{"compound": "MnCo3Ga2", "space_group": "P-3m1, no. 164", "system": "[1-100] axis strained uniaxially by +2.4%", "method": "DFT-PBEsol", "net magnetization [μB per atom]": 0.7}